Within r²SCAN+rVV10, the reaction O-H* + EtI → O-C2H5* + HI (EtI = iodoethane) on methylated amorphous SiO2 (a model of SiOCH), with 2.8 Si-CH3 and 1.4 OH per nm² (1.45 nm² cell) (remark: one patch of a glass that a learned potential made; the slab may have a lower form) is found to have a H-I distance at the transition state (a bond that the reaction forms) of 2.28 Å, a C-O distance at the transition state (a bond that the reaction forms) of 2.32 Å, a O-H distance at the transition state (a bond that the reaction breaks) of 1.00 Å, a C-I distance at the transition state (a bond that the reaction breaks) of 3.28 Å, a lower bound on the transition state's imaginary frequency of 316 cm-1 and a zero-point correction to the transition-state energy (relative to the separated reactants) of -0.07 eV.